Calculated properties

Formula	Symmetry	Method	Remark	Result
Ti2WMoCo8	P3m1	optB88-vdW	-	D(E) averaged from about 0.4 eV below to about 0.4 eV above E$_{F}$ 1.512 states/eV per atom; spin polarization ratio near the Fermi energy -16.56 %; maximum spin magnetic moment on a single atom 0.990 μB
Mo3VSe8	Pmm2	r2SCAN+rVV10	-	formation energy -0.8 eV atom⁻¹
Sc$_{2}$InGa$_{2}$N$_{5}$	No. 1	GAM	doubtful: it includes the strain energy of another functional's geometry	relative energy E$_{rel}$ (reference: C2/m ordering) 1.217 meV atom⁻¹
Nb3S2	I4/mmm	vdW-DF2	-	elastic stiffness c33 46.78 GPa; elastic stiffness c44 10.71 GPa; ν (Hill average) 0.256